Simulation summary

With DFT-PBE, we obtain for SnHfGeSiO8 in Pmmm (remark: doubtful: it includes the strain energy of another functional's geometry) a formation energy referenced to the Pmmm phases of HfGe2SiO8 and HfSn2SiO8 of 30.99 meV atom⁻¹.